First-principles data

## Ba$_{3}$O$_{2}$Br$_{2}$ (space group C2/m, monoclinic)
r2SCAN+rVV10 results
oxygen electric field gradient (V$_{zz}$): -1.54 ×10²¹ V/m²
EFG asymmetry (O): 0.10
size of the O NMR quadrupolar coupling C$_{Q}$: 0.953 MHz
highest pure quadrupole resonance frequency of oxygen: 0.285 MHz
bromine electric field gradient (V$_{zz}$): 1.44 ×10²¹ V/m²
EFG asymmetry (Br): 0.95

## CuAu4Si (space group P-1)
DFT-r2SCAN results
worst-axis resistivity scaling figure of merit ρ$_{0}$ × λ: 23.2 ×10⁻¹⁶ Ω m²

## Er$_{5}$Ru$_{2}$O$_{12}$ (space group C2/m, monoclinic)
DFT-r2SCAN results
hole eff. mass (b direction): 4.8 m0
valence-band hole effective mass at an angle of 2° to c: 17 m0

## tetragonal yttrium dicarbide
DFT-r2SCAN results
4d orbital population per Y atom (occupied states): 1.8
occupied Y 4d band center relative to the Fermi level: -4.38 eV
2p orbital population per C atom (occupied states): 3.1
occupied C 2p band center relative to the Fermi level: -5.14 eV